Ti4NbCo (P4/mmm), +6.75% shear strain between [001] and [100] by HSE06 → calculated bandgap energy 0.0 eV
Sc$_{2}$PdAl$_{6}$ intermetallic (P-3m1), lattice fixed to that of Y$_{2}$PdAl$_{6}$ by OFR2 → calculated bandgap energy 0.0 eV
GeClBr (Pnma) by PBE0-1/3 → calculated bandgap energy 4.8 eV
Ba3BrCl5 (Amm2) by r²SCAN → calculated bandgap energy 5.0 eV
Rb2SrSe2O8 (R-3m) by HSE06 → calculated bandgap energy 6.1 eV
MgCdSi2P4 (I-4) by LDA → calculated bandgap energy 1.3 eV
Hg$_{3}$Pb$_{2}$Se$_{5}$ (mercury lead selenide) (R3m) by r2SCANh → calculated bandgap energy 0.6 eV
Hg$_{2}$Zn$_{2}$Se$_{3}$Te (Cm), biaxial ε$_{∥}$ = +2.4%, (001) plane by BEEF-vdW → calculated bandgap energy 0.0 eV
InAl2NAs2 (I-4m2), +3% biaxial strain in the (001) plane, other dimensions held by HSE06 → calculated bandgap energy 0.4 eV
NbMo2Se2Te4 (P3m1), -3% biaxial strain in the (0001) plane by HISS+SOC → calculated bandgap energy 0.0 eV
In$_{2}$Ga$_{2}$AlSb$_{5}$ (indium gallium aluminum antimonide) (I-4m2) by HSE06 → calculated bandgap energy 0.7 eV
Sn$_{2}$GeSSe$_{5}$ (P3m1), +1.8% shear, axes [11-20] and [1-100] by HSE06+D3(BJ) → calculated bandgap energy 0.6 eV
A15 Cr$_{3}$Ge by PBEsol → calculated bandgap energy 0.0 eV [lab value: band gap = 0 eV (A15, a metal, no gap)]
TaRh intermetallic (Pnma) by HSE12s+SOC → calculated bandgap energy 0.0 eV [lab value: TaRh (phase not stated): band gap = 0 eV (a metal, no gap)]
Ga2AlPSb2 (Imm2) by optB88-vdW → calculated bandgap energy 0.3 eV
Ru$_{3}$Si (ruthenium silicide) (P4/mmm) by HSE06 → calculated bandgap energy 0.0 eV
Y$_{4}$Ti$_{4}$Ga$_{3}$Ge (yttrium titanium gallium germanide) (I4mm) by HSE03 → calculated bandgap energy 0.0 eV
ZrSn2Se6 (C2/m) by vdW-DF2 → calculated bandgap energy 0.0 eV
Rb2Li2SSe (P4mm) by CAM-B3LYP → calculated bandgap energy 6.3 eV
ordered In$_{0.5}$Ga$_{0.5}$Se (P3m1) by HSE06+D3 → calculated bandgap energy 1.4 eV
MgLaIr2Ge2 (P-3m1) by vdW-DF-cx → calculated bandgap energy 0.0 eV
MgCdZnMoO$_{6}$ (R3) by PBEsol → calculated bandgap energy 2.0 eV
wurtzite aluminium nitride, +3% shear, axes [1-100] and [11-20] by HSE06 → calculated bandgap energy 5.6 eV [lab value: unstrained AlN (wurtzite, P63mc): band gap = 6.2 eV (298 K)]
Ir4P4Te3S (R3), -1.5% biaxial strain in the (0001) plane by PBEsol → calculated bandgap energy 0.6 eV